Relaxed structures from a DFT study of the ligand transfer F* + Si(CH3)3(NMe2) → NMe2* + SiF(CH3)3, which hands NMe2 to a top Hf atom (originally bonded to 5 F and 3 O) on fluorinated monoclinic HfO2(-111), with 18.3 F per nm²

They can include metastable forms and reference structures, such as a clean host or a free molecule. Learned potentials proposed many of the starting structures, and made any amorphous part.

A slab (C5F48H15Hf36NO48Si), relaxed in r2SCAN+rVV10 with the first 48 atoms held:
154
Lattice="11.8704 0 0 -4.9449 11.0328 0 0 0 30" pbc="T T F"
F 9.338 1.95 6.002
F 3.736 5.632 6
F -1.868 9.308 6
F 6.496 1.331 6.55
F 0.893 5.012 6.549
F 7.156 8.689 6.55
F 2.478 2.904 6.79
F 8.741 6.584 6.793
F 3.136 10.257 6.793
F -0.059 2.375 6.91
F 6.208 6.051 6.912
F 0.603 9.726 6.913
F 7.902 3.656 7.112
F 2.297 7.333 7.113
F -3.308 11.009 7.113
F 10.588 0.273 7.436
F 4.982 3.952 7.436
F -0.624 7.63 7.437
O 4.238 0.622 7.831
Hf 9.644 2.478 7.787
O -1.368 4.301 7.831
Hf 4.039 6.155 7.787
O 4.898 7.978 7.832
Hf -1.566 9.832 7.787
Hf 6.326 0.195 8.047
Hf 0.721 3.875 8.045
Hf 6.986 7.552 8.046
Hf 3.796 2.488 8.232
Hf -1.809 6.166 8.234
Hf 4.457 9.844 8.233
F 8.348 0.873 8.5
F 2.743 4.551 8.499
F -2.862 8.229 8.502
Hf 0.484 0.349 8.714
Hf 6.749 4.027 8.713
Hf 1.143 7.705 8.713
F 1.806 2.053 8.871
O 5.873 2.157 8.941
F 8.072 5.729 8.873
O 0.267 5.835 8.941
F 2.467 9.407 8.875
O 6.533 9.512 8.942
O -0.677 2.062 9.205
O 5.588 5.74 9.205
O -0.017 9.419 9.206
O 8.494 3.226 9.455
O 2.889 6.904 9.455
O -2.716 10.583 9.456
O 3.811 2.911 10.169
O -1.794 6.593 10.17
O 4.473 10.264 10.179
O 6.606 0.205 10.489
O 0.994 3.879 10.474
O 7.261 7.562 10.484
O 0.211 0.25 10.818
O 6.477 3.925 10.815
O 0.87 7.607 10.814
Hf 5.501 1.973 11.091
Hf -0.101 5.65 11.086
Hf 6.161 9.331 11.103
O 4.211 0.42 11.27
Hf -0.294 2.311 11.295
O -1.397 4.098 11.259
Hf 5.973 5.989 11.295
O 4.871 7.775 11.275
Hf 0.372 9.667 11.3
O 9.628 1.684 11.533
Hf 8.532 3.472 11.507
O 4.025 5.363 11.529
Hf 2.922 7.148 11.512
O -1.577 9.04 11.539
Hf -2.679 10.826 11.514
Hf 8.353 0.122 11.728
Hf 2.737 3.812 11.711
Hf -2.866 7.485 11.714
O 1.759 1.854 11.984
O 8.024 5.528 11.981
O 2.422 9.2 11.989
O 7.246 1.901 12.35
O 1.637 5.581 12.327
O -3.962 9.26 12.341
O 4.426 2.872 12.631
O -1.174 6.534 12.634
O 5.098 10.219 12.67
O -0.268 2.563 13.345
O 5.997 6.22 13.349
O 0.409 9.917 13.354
O 2.645 0.053 13.61
O 8.915 3.727 13.597
O 3.308 7.396 13.607
O -3.238 7.289 13.846
F 0.168 0.065 13.942
O 2.361 3.627 13.853
F 6.428 3.729 13.933
F 0.827 7.403 13.935
O 3.032 10.964 13.853
Hf 1.486 1.766 14.076
Hf 7.753 5.433 14.082
Hf 2.154 9.11 14.093
F 5.465 1.234 14.289
F -0.111 4.892 14.319
F 6.163 8.551 14.313
Hf 4.433 3.283 14.575
Hf -1.163 6.956 14.57
Hf 5.117 10.641 14.625
Hf 7.517 1.904 14.697
Hf -3.679 9.251 14.749
Hf 1.911 5.581 14.765
O 9.599 1.48 14.944
O -1.587 8.828 14.932
Hf -1.419 3.301 15.035
O 3.997 5.154 14.97
Hf 4.854 6.973 15.025
Hf -0.744 10.657 15.036
F 3.233 1.832 15.383
F -2.358 5.495 15.375
F 3.92 9.167 15.383
F 0.325 2.13 15.679
F 6.604 5.799 15.688
F 0.985 9.447 15.694
F 8.299 3.373 15.888
F 2.7 7.071 15.909
F -2.849 10.709 15.921
F 5.749 2.88 16.013
F 0.163 6.541 16.015
F 6.525 10.168 15.99
F 7.255 0.73 16.155
F 8.071 8.072 16.23
F 1.747 4.432 16.257
F 4.538 0.155 16.816
F -1.107 3.826 16.824
F 5.162 7.474 16.823
H 0.892 0.775 17.76
H 2.734 10.259 17.905
H 8.048 1.614 17.998
H 6.734 8.843 18.157
N 9.528 0.144 18.345
H 4.049 9.135 18.293
H 0.076 2.13 18.543
H 9.618 2.251 18.501
C 3.606 10.099 18.543
C 8.904 1.439 18.647
C 0.447 1.115 18.695
C 6.659 9.203 19.181
Si 6.065 10.964 19.297
H 1.248 1.167 19.438
H 7.654 9.138 19.631
H 3.235 10.051 19.58
H 8.537 1.489 19.683
H 6.009 8.518 19.729
C 10.656 0.312 21.1
H 10.475 1.375 21.273
H 4.845 10.794 21.476
H 11.514 0.022 21.712

A slab (C5F48H15Hf36NO48Si), relaxed in r2SCAN+rVV10 with the first 48 atoms held:
154
Lattice="11.8704 0 0 -4.9449 11.0328 0 0 0 30" pbc="T T F"
F 9.338 1.95 6.002
F 3.736 5.632 6
F -1.868 9.308 6
F 6.496 1.331 6.55
F 0.893 5.012 6.549
F 7.156 8.689 6.55
F 2.478 2.904 6.79
F 8.741 6.584 6.793
F 3.136 10.257 6.793
F -0.059 2.375 6.91
F 6.208 6.051 6.912
F 0.603 9.726 6.913
F 7.902 3.656 7.112
F 2.297 7.333 7.113
F -3.308 11.009 7.113
F 10.588 0.273 7.436
F 4.982 3.952 7.436
F -0.624 7.63 7.437
O 4.238 0.622 7.831
Hf 9.644 2.478 7.787
O -1.368 4.301 7.831
Hf 4.039 6.155 7.787
O 4.898 7.978 7.832
Hf -1.566 9.832 7.787
Hf 6.326 0.195 8.047
Hf 0.721 3.875 8.045
Hf 6.986 7.552 8.046
Hf 3.796 2.488 8.232
Hf -1.809 6.166 8.234
Hf 4.457 9.844 8.233
F 8.348 0.873 8.5
F 2.743 4.551 8.499
F -2.862 8.229 8.502
Hf 0.484 0.349 8.714
Hf 6.749 4.027 8.713
Hf 1.143 7.705 8.713
F 1.806 2.053 8.871
O 5.873 2.157 8.941
F 8.072 5.729 8.873
O 0.267 5.835 8.941
F 2.467 9.407 8.875
O 6.533 9.512 8.942
O -0.677 2.062 9.205
O 5.588 5.74 9.205
O -0.017 9.419 9.206
O 8.494 3.226 9.455
O 2.889 6.904 9.455
O -2.716 10.583 9.456
O 3.812 2.91 10.17
O -1.794 6.594 10.169
O 4.471 10.267 10.18
O 6.605 0.202 10.488
O 0.996 3.878 10.474
O 7.258 7.562 10.481
O 0.21 0.251 10.817
O 6.476 3.925 10.815
O 0.872 7.608 10.815
Hf 5.505 1.97 11.09
Hf -0.103 5.65 11.086
Hf 6.159 9.332 11.102
O 4.212 0.419 11.271
Hf -0.293 2.31 11.292
O -1.395 4.096 11.258
Hf 5.973 5.989 11.293
O 4.871 7.776 11.278
Hf 0.37 9.667 11.301
O 9.631 1.683 11.534
Hf 8.531 3.47 11.509
O 4.025 5.361 11.529
Hf 2.922 7.147 11.511
O -1.578 9.04 11.538
Hf -2.679 10.824 11.513
Hf 8.349 0.127 11.734
Hf 2.738 3.809 11.711
Hf -2.869 7.487 11.714
O 1.76 1.851 11.984
O 8.024 5.53 11.98
O 2.422 9.204 11.996
O 7.246 1.899 12.345
O 1.637 5.579 12.326
O -3.965 9.262 12.336
O 4.43 2.866 12.635
O -1.177 6.538 12.633
O 5.093 10.225 12.67
O -0.264 2.555 13.346
O 5.999 6.212 13.347
O 0.401 9.91 13.357
O 2.65 0.051 13.609
O 8.932 3.74 13.589
O 3.304 7.389 13.601
O 2.365 3.622 13.851
F 6.436 3.721 13.939
O -3.242 7.294 13.851
F 0.824 7.405 13.931
O 3.025 10.967 13.875
F 0.168 0.058 13.951
Hf 1.493 1.759 14.079
Hf 7.758 5.428 14.083
Hf 2.15 9.105 14.095
F 5.479 1.22 14.309
F -0.108 4.896 14.301
F 6.166 8.55 14.306
Hf 4.438 3.285 14.572
Hf -1.165 6.961 14.569
Hf 5.112 10.647 14.621
Hf 7.508 1.891 14.756
Hf 1.909 5.579 14.755
Hf -3.689 9.248 14.765
O 9.597 1.486 14.965
Hf -1.412 3.305 15.011
O 3.997 5.153 14.967
Hf 4.855 6.971 15.011
O -1.598 8.829 14.957
Hf -0.751 10.654 15.04
F 3.242 1.832 15.381
F -2.357 5.508 15.374
F 3.931 9.154 15.366
F 0.335 2.127 15.681
F 6.607 5.801 15.685
F 0.989 9.468 15.696
F 8.29 3.409 15.876
F 2.685 7.077 15.893
F -2.876 10.728 15.917
F 5.758 2.867 16.017
F 0.162 6.537 16.008
F 6.497 10.162 16.001
F 7.302 0.744 16.238
F 1.749 4.432 16.249
F 8.047 8.083 16.253
F 4.514 0.154 16.824
F -1.089 3.855 16.791
F 5.141 7.447 16.816
H 3.169 8.776 17.708
H 9.122 2.36 17.936
H -0.425 1.782 17.999
H 0.09 0.124 18.335
N 9.874 0.448 18.432
H 6.4 8.767 18.381
H 2.177 10.021 18.477
C 11.254 0.904 18.618
H 7.921 1.239 18.584
C 2.963 9.282 18.65
C 8.958 1.566 18.667
H 2.563 8.533 19.338
C 5.963 8.89 19.372
Si 4.503 10.049 19.374
H -0.407 1.199 19.659
H 9.1 2.014 19.662
H 5.655 7.899 19.712
H 6.74 9.247 20.052
C 4.137 10.536 21.148
H 8.169 0.096 21.236
H 9.899 0.083 21.586
H 4.008 9.643 21.764

A slab (C5F48H15Hf36NO48Si), relaxed in r2SCAN+rVV10 with the first 48 atoms held:
154
Lattice="11.8704 0 0 -4.9449 11.0328 0 0 0 30" pbc="T T F"
F 9.338 1.95 6.002
F 3.736 5.632 6
F -1.868 9.308 6
F 6.496 1.331 6.55
F 0.893 5.012 6.549
F 7.156 8.689 6.55
F 2.478 2.904 6.79
F 8.741 6.584 6.793
F 3.136 10.257 6.793
F -0.059 2.375 6.91
F 6.208 6.051 6.912
F 0.603 9.726 6.913
F 7.902 3.656 7.112
F 2.297 7.333 7.113
F -3.308 11.009 7.113
F 10.588 0.273 7.436
F 4.982 3.952 7.436
F -0.624 7.63 7.437
O 4.238 0.622 7.831
Hf 9.644 2.478 7.787
O -1.368 4.301 7.831
Hf 4.039 6.155 7.787
O 4.898 7.978 7.832
Hf -1.566 9.832 7.787
Hf 6.326 0.195 8.047
Hf 0.721 3.875 8.045
Hf 6.986 7.552 8.046
Hf 3.796 2.488 8.232
Hf -1.809 6.166 8.234
Hf 4.457 9.844 8.233
F 8.348 0.873 8.5
F 2.743 4.551 8.499
F -2.862 8.229 8.502
Hf 0.484 0.349 8.714
Hf 6.749 4.027 8.713
Hf 1.143 7.705 8.713
F 1.806 2.053 8.871
O 5.873 2.157 8.941
F 8.072 5.729 8.873
O 0.267 5.835 8.941
F 2.467 9.407 8.875
O 6.533 9.512 8.942
O -0.677 2.062 9.205
O 5.588 5.74 9.205
O -0.017 9.419 9.206
O 8.494 3.226 9.455
O 2.889 6.904 9.455
O -2.716 10.583 9.456
O 3.81 2.913 10.171
O -1.794 6.591 10.173
O 4.471 10.268 10.172
O 6.601 0.202 10.478
O 0.995 3.879 10.478
O 7.262 7.557 10.48
O 0.211 0.251 10.816
O 6.476 3.928 10.816
O 0.871 7.607 10.816
Hf 5.503 1.972 11.088
Hf -0.101 5.65 11.09
Hf 6.163 9.327 11.09
O 4.211 0.419 11.269
Hf -0.293 2.311 11.297
O -1.394 4.097 11.272
Hf 5.973 5.989 11.297
O 4.871 7.774 11.269
Hf 0.368 9.666 11.297
O 9.63 1.683 11.533
Hf 8.529 3.468 11.511
O 4.026 5.361 11.535
Hf 2.925 7.147 11.514
O -1.58 9.04 11.535
Hf -2.681 10.825 11.513
Hf 8.342 0.13 11.717
Hf 2.737 3.808 11.717
Hf -2.868 7.487 11.718
O 1.759 1.852 11.99
O 8.027 5.528 11.986
O 2.421 9.206 11.989
O 7.242 1.901 12.332
O 1.64 5.58 12.33
O -3.966 9.258 12.333
O 4.43 2.863 12.639
O -1.172 6.545 12.641
O 5.091 10.219 12.64
O -0.265 2.545 13.354
O 6.002 6.228 13.351
O 0.397 9.903 13.353
O 2.655 0.051 13.604
O 8.911 3.714 13.6
O 3.314 7.405 13.608
F 0.17 0.046 13.943
O 2.366 3.617 13.861
F 6.433 3.727 13.943
O -3.24 7.297 13.861
F 0.834 7.404 13.942
O 3.026 10.976 13.858
Hf 1.491 1.753 14.09
Hf 7.756 5.431 14.08
Hf 2.152 9.112 14.087
F 5.494 1.214 14.314
F -0.099 4.889 14.305
F 6.153 8.571 14.317
Hf 4.442 3.282 14.575
Hf -1.155 6.964 14.577
Hf 5.102 10.641 14.578
Hf 7.519 1.901 14.763
Hf 1.915 5.573 14.773
Hf -3.695 9.251 14.767
O 9.604 1.476 14.975
Hf -1.409 3.3 15.028
O 4.007 5.151 14.968
Hf 4.856 6.976 15.038
O -1.606 8.829 14.975
Hf -0.752 10.653 15.035
F -2.343 5.488 15.344
F 3.252 1.825 15.383
F 3.91 9.184 15.382
F 0.336 2.12 15.694
F 6.612 5.81 15.689
F 0.997 9.476 15.692
F 8.309 3.401 15.901
F 2.714 7.062 15.911
F -2.904 10.747 15.902
F 5.773 2.86 16.016
F 0.18 6.529 16.01
F 6.426 10.221 16.019
F 7.347 0.753 16.253
F 1.766 4.423 16.264
F 8.002 8.114 16.261
F 4.502 0.136 16.822
F -1.065 3.864 16.794
F 5.169 7.499 16.824
H -2.451 6.038 17.656
H 6.776 4.421 17.907
H 9.413 1.963 18.012
H 7.761 2.364 18.516
C -2.436 6.259 18.723
C 8.778 2.224 18.878
C 6.763 4.784 18.936
H 6.279 5.764 18.931
H -2.876 7.248 18.875
H -1.39 6.298 19.036
H -0.55 3.029 19.226
H 8.781 1.349 19.545
H 6.143 4.107 19.527
N 9.264 3.399 19.552
Si 8.48 4.934 19.653
C -1.255 3.241 20.043
H -0.914 4.149 20.544
H 10.684 2.418 20.767
C 8.37 5.478 21.441
H 7.885 6.455 21.524
H 9.355 5.565 21.904
H 7.79 4.763 22.03

A slab (C2F47H6Hf36NO48), relaxed in r2SCAN+rVV10 with the first 48 atoms held:
140
Lattice="11.8704 0 0 -4.9449 11.0328 0 0 0 30" pbc="T T F"
F 9.338 1.95 6.002
F 3.736 5.632 6
F -1.868 9.308 6
F 6.496 1.331 6.55
F 0.893 5.012 6.549
F 7.156 8.689 6.55
F 2.478 2.904 6.79
F 8.741 6.584 6.793
F 3.136 10.257 6.793
F -0.059 2.375 6.91
F 6.208 6.051 6.912
F 0.603 9.726 6.913
F 7.902 3.656 7.112
F 2.297 7.333 7.113
F -3.308 11.009 7.113
F 10.588 0.273 7.436
F 4.982 3.952 7.436
F -0.624 7.63 7.437
O 4.238 0.622 7.831
Hf 9.644 2.478 7.787
O -1.368 4.301 7.831
Hf 4.039 6.155 7.787
O 4.898 7.978 7.832
Hf -1.566 9.832 7.787
Hf 6.326 0.195 8.047
Hf 0.721 3.875 8.045
Hf 6.986 7.552 8.046
Hf 3.796 2.488 8.232
Hf -1.809 6.166 8.234
Hf 4.457 9.844 8.233
F 8.348 0.873 8.5
F 2.743 4.551 8.499
F -2.862 8.229 8.502
Hf 0.484 0.349 8.714
Hf 6.749 4.027 8.713
Hf 1.143 7.705 8.713
F 1.806 2.053 8.871
O 5.873 2.157 8.941
F 8.072 5.729 8.873
O 0.267 5.835 8.941
F 2.467 9.407 8.875
O 6.533 9.512 8.942
O -0.677 2.062 9.205
O 5.588 5.74 9.205
O -0.017 9.419 9.206
O 8.494 3.226 9.455
O 2.889 6.904 9.455
O -2.716 10.583 9.456
O 3.815 2.925 10.164
O -1.796 6.582 10.176
O 4.473 10.26 10.177
O 6.602 0.21 10.491
O 1.001 3.882 10.486
O 7.272 7.558 10.5
O 0.216 0.241 10.823
O 6.478 3.934 10.821
O 0.871 7.609 10.816
Hf 5.487 1.981 11.097
Hf -0.089 5.644 11.082
Hf 6.156 9.337 11.119
O 4.197 0.417 11.247
Hf -0.298 2.307 11.302
O -1.389 4.097 11.275
Hf 5.981 5.995 11.317
O 4.869 7.78 11.261
Hf 0.368 9.676 11.302
O 9.612 1.688 11.508
Hf 8.537 3.485 11.512
Hf 2.929 7.161 11.509
Hf -2.674 10.817 11.505
O 4.035 5.372 11.555
O -1.582 9.025 11.556
Hf 8.367 0.12 11.716
Hf 2.758 3.806 11.714
Hf -2.864 7.451 11.724
O 1.778 1.844 11.968
O 8.029 5.52 12.02
O 2.413 9.216 11.984
O 7.229 1.91 12.345
O 1.643 5.592 12.344
O -3.971 9.242 12.379
O 4.405 2.837 12.637
O -1.155 6.507 12.636
O 5.129 10.239 12.671
O -0.3 2.444 13.331
O 0.412 10.006 13.349
O 6.055 6.331 13.364
O 2.586 0.001 13.614
O 8.859 3.681 13.611
O 3.283 7.431 13.591
O 2.329 3.626 13.84
O -3.197 7.252 13.89
F 0.81 7.448 13.927
O 3.03 10.998 13.855
Hf 1.44 1.769 14.037
F 6.322 3.763 13.968
Hf 2.132 9.146 14.082
Hf 7.727 5.396 14.154
F 0.17 0.013 14.26
F 5.464 1.335 14.419
F -0.084 4.85 14.388
F 6.177 8.708 14.51
Hf 7.559 1.992 14.557
Hf 4.341 3.32 14.624
Hf -1.144 6.939 14.563
Hf -3.558 9.246 14.633
Hf 1.957 5.639 14.667
Hf 5.046 10.711 14.678
O 4.009 5.25 14.805
O -1.511 8.829 14.897
O 9.554 1.584 14.955
Hf 4.857 7.058 15.049
Hf -0.747 10.712 15.081
Hf -1.432 3.35 15.267
F 3.173 1.779 15.356
F -2.307 5.466 15.417
F 3.858 9.178 15.366
F 0.425 2.391 15.698
F 6.588 5.92 15.722
F 1.004 9.55 15.699
F 7.997 3.618 15.779
F 2.662 7.118 15.872
F -2.829 10.648 15.947
F 0.157 6.542 16.029
F 7.268 1.001 16.166
F 5.356 3.149 16.24
F 1.963 4.514 16.217
F 8.009 8.254 16.226
F 5.887 10.541 16.389
F 4.503 0.161 16.874
F 5.043 7.452 16.882
N 10.291 3.32 17.239
H 0.27 4.357 17.373
H 8.527 2.202 17.603
C -0.466 3.869 18.006
C 9.297 2.749 18.137
H 0.047 3.083 18.572
H 8.814 3.536 18.726
H -0.839 4.62 18.712
H 9.788 2.058 18.831
